According to revPBE, TiNbC₂ (space group P4/mmm) (at 3 GPa) has a density of states within about 0.2 eV of the Fermi level of 0.324 states/eV per atom and a mean Fermi velocity of 6.232 10⁵ m/s.
At the HSE06@PBE level, Mg₄SnZnO₆ (space group P2/m) (at 2 GPa) shows a calculated smallest direct gap of 1.860 eV.